Calculated properties

crystal	space group	functional	remark	mean altermagnetic splitting in HSE06 [eV]
Ca3Fe4V6O24	P-1, triclinic	a test of r2SCAN+U's magnetic order (no splitting calculated)	-	0.000
FeSbO4	I41md	HSE	-	0.156
TaVO4	I4_1md, tetragonal	a test of r2SCAN+U's magnetic order (no splitting calculated)	not an altermagnet	0.000
AlRuO4	I41md	HSE	-	0.149
MnMoO(PO4)	C2/c	a test of r2SCAN's magnetic order (no splitting calculated)	not an altermagnet	0.000
CuHgO2	P4_12_12, tetragonal	HSE	-	0.047
Mo3O4	I4_1/amd, tetragonal	HSE	-	0.046
NiAs2O4	P4_2/mbc, tetragonal	HSE	-	0.025
La2Ti2O3Te2	I4/mmm, tetragonal	HSE	-	0.364
Ba2SmOsO6	Fm-3m, cubic	a test of r2SCAN's magnetic order (no splitting calculated)	-	0.000
VAsO4	P2_1/c, monoclinic	a test of r2SCAN+U's magnetic order (no splitting calculated)	-	0.000
Fe12V5O26(PO4)	C2, monoclinic	HSE	-	0.229